Computed values

r²SCAN+rVV10 gives the Pb(111)/SnO2-terminated cubic perovskite-structured BaSnO3(001) interface an equilibrium interfacial distance d0 of 2.52 angstrom.
r²SCAN+rVV10 predicts that Ni(001) on AlF3(01−12) (rhombohedral trifluoride structure) has an equilibrium interfacial distance d0 of 1.77 angstrom.
r²SCAN+rVV10 predicts that the Ti(0001)/Sr-terminated orthorhombic perovskite-structured SrHfO3(101) interface has an equilibrium interfacial distance d0 of 2.40 angstrom.
r²SCAN+rVV10 gives Cu(111) on Mg-ended KMgF3(001) (cubic perovskite structure) an equilibrium interfacial distance d0 of 2.69 angstrom.